At the r2SCAN level, TaNbP4 [P-1] shows an energy of mixing from NbP2 and TaP2 in the C2/m structure of -0.718 meV/atom. According to r2SCAN, the (010) facet of Ca3Ni2Ga4 [C2/m, No. 12] (4.3 Å film) has a surface energy of 1.0 J/m2. At the PBEsol level, a Cu_{Zn}[0] center (site 3 of 3) in Cu6Zn6In [C2/m, No. 12] (26-atom cell, from the pure elements) shows a formation energy of 0.2 eV. According to HSE06, a neutral Co vacancy in Rh7Co [Fm-3m] (32-atom cell, Rh-rich) (remark: not the ground state; doubtful: it includes the strain energy of another functional's geometry) has a formation energy of 2.4 eV. According to PBEsol+DMFT, the (001) facet of NiSbTe [P213, No. 198] (6.3 Å film) has a largest lasting moment of a d shell in the paramagnet of 0.176 μB, a largest instantaneous moment of a d shell of 0.993 μB and a mass enhancement of the quasiparticles of 1.249. According to r2SCAN, a Sb_{Ge} center (next to 3 Ge, 2 Ni, 2 Pd and 2 Zr) in Zr2PdNiGe4 [Pm, No. 6] (1 in 16) has a density of states within about 0.4 eV of the Fermi level of 0.381 states/eV per atom. At the r²SCAN+D3(BJ)-ATM+SOC level, a neutral S vacancy (site 4 of 6) in Zn7S6Te [R3m] (42-atom cell, from the pure elements) (remark: doubtful: it includes the strain energy of another functional's geometry) shows a formation energy of 4.4 eV. According to PBEsol+DMFT, a Ni_{Co}[0] center in NbCo4Ni [F-43m, No. 216] (24-atom cell) has a largest lasting moment of a d shell in the paramagnet of 0.528 μB and a largest instantaneous moment of a d shell of 1.757 μB. According to r2SCAN, BiSb3O2S4 [Cm, No. 8] has a formation energy of -0.7 eV/atom. According to HSE06, NaCoNi2O6 [C2/m, No. 12] has a volume of 11 Å³/atom. Experimentally, GeO2 (hexagonal, P3121) has a formation enthalpy of -132.2 kcal/mol (298 K). According to PBEsol, GeO2 [Pnma] (remark: doubtful: it relaxed to a cell whose proportions differ from the given one's by over 8%) has a formation energy of -1.7 eV/atom. At the r2SCAN level, a Bi_{Sn} center (site 1 of 3) in Sr2MgGa3Sn4 [C222, No. 21] (1 in 12) shows a substitution energy of 0.2 eV. According to LAK, BaSrLi2Bi2Te6 [Pm] (remark: doubtful: it includes the strain energy of another functional's geometry) has a formation energy of -0.9 eV/atom. At the PBEsol+D3(BJ) level, ordered Hg0.5Zn0.5Se [Pna21, No. 33] (remark: doubtful: it includes the strain energy of another functional's geometry) shows a formation energy of -0.3 eV/atom. At the r²SCAN+SOC level, a Ca_{Ba} center in BaAg2Sb2 [Cmme, No. 67] (1 in 6) (remark: doubtful: it includes the strain energy of another functional's geometry) shows a substitution energy of 1.1 eV. At the SG4 level, an I_{S} center (3-fold site) in marrite (AgPbAsS3) (1 in 12) shows a substitution energy of 0.4 eV. According to HSE12, HfIn7Bi8 [C2, No. 5] (far pair) (remark: doubtful: it includes the strain energy of another functional's geometry) has an interaction energy of the pair (negative for attraction) of 0.553 eV. According to r2SCAN, Sb2OS2 [Cmc21, No. 36] has a mean electron effective mass of 0.28 m_e. According to PBEsol, CdHg2S2Se [Cmc21, No. 36] has a formation energy of -0.3 eV/atom. At the HSE06 level, a V_{Ga}[0] center (next to 2 Ga) in Sr3PdGa3 [P-1, No. 2] (28-atom cell) shows a density of states within about 0.4 eV of the Fermi level of 0.555 states/eV per atom. At the PBEsol level, a slab cut parallel to the (110) plane of TiTaMoIr (about 9 Å thick, with Rh for the outermost Ir) shows a mean distance to the nearest neighbour of 2.630 Å, a height between the outermost atoms of 6.557 Å and a distance from a replaced site to the nearest atom of the rest of the film of 2.597 Å. According to BEEF-vdW, HfTaNbN3 [P3m1, No. 156] has a density of states within about 0.4 eV of the Fermi level of 0.280 states/eV per atom. According to LDA, the (110) facet of CoAgAl [I4mm, No. 107] (8.2 Å film) has a density of states within about 0.2 eV of the Fermi level of 0.788 states/eV per atom. At the PBEsol level, RbBrF [I4/mmm] shows a shear modulus (Hill average) of 8.55 GPa, a Young's modulus (Hill average) of 22.65 GPa, an elastic constant C11 of 31.36 GPa, an elastic constant C12 of 12.60 GPa, an elastic constant C13 of 12.11 GPa and an elastic constant C33 of 66.63 GPa.